Computed values

Mn-Ga-Al compound Mn₃Ga₂Al [Cmmm, No. 65], +4.5% shear, axes [010] and [001]
functional: HSE06
theoretical band gap: 0.00 eV

PbCdSn2Se4 [P2/m], +1.6% biaxial strain in the (001) plane, other dimensions held
functional: mBJ
theoretical band gap: 0.00 eV

Ca₂SnGeSe₄ [P2/m, No. 10], (001)-plane biaxial strain: -1.5%
functional: AK13
theoretical band gap: 1.89 eV

AuPSe4 [P-1]
functional: rVV10
theoretical band gap: 0.66 eV